Simulation summary

| crystal | symmetry | functional | calculated minimum direct band gap [eV] | calculated band gap including spin-orbit coupling [eV] |
|---|---|---|---|---|
| CoTiWO6 | P-31c | r2SCAN+U | 2.87 | 2.81 |